Simulation summary

We ran r2SCAN+D3(BJ)-ATM on Li₂BaGeO₄ (No. 121) (remark: doubtful: it includes the strain energy of another functional's geometry) and found that its formation energy is -2.41 eV per atom.
We ran r2SCAN+D3(BJ)-ATM on NbMo₂Se₆ (No. 8) and found that its formation energy is -0.83 eV per atom.
We ran PET-OMat-S (machine-learned potential) on MnPt₃ (No. 194) and found that its formation energy is -0.32 eV per atom.
We ran PBEsol on SrCa₈Mg₄ (No. 139) and found that its formation energy is -0.02 eV per atom.